First-principles data

Within RPBE on r2SCAN geometries, Ge on the Ti site in Ti₂CN (I4₁/amd) (atomically ordered alloy) (remark: not checked against measurements) is found to have a solution energy (against bulk Ge and bulk Ti) of 5.48 eV. Within DD-PBE0 on HSE06 geometries, Ta on the Al site in corundum (Al₂O₃) (charge -3, spin 1/2, about C1 symmetry, nucleus: Al with 6 O at 1.72 to 2.02 Å, 3.5 Å from the atom with the most spin) (remark: this charge is never the stable one; the isotropic part lacks core polarization) is found to have an isotropic ²⁷Al hyperfine coupling a of 13.8 MHz and an axial ²⁷Al hyperfine coupling b (A∥ = a + 2b) of 0.97 MHz.